First-principles data

Task: estimate the HISS result for Si dangling bond (Ge, O, Si back bonds) near the interface in HfO2/SiO2/Si0.75Ge0.25(001) strained to match Si (0.6 Å into the Si0.75Ge0.25 from interface 1, the upper (001) face of Si0.75Ge0.25 against SiO2, total charge 0, reaction: Si-H + HF → Si-F + H2) (remark: one path at one site in one model; more than one step, with one saddle converged; not checked against measurements).
Answer: energy of the transition state with respect to a lone neutral passivated site and a free HF molecule 1.49 eV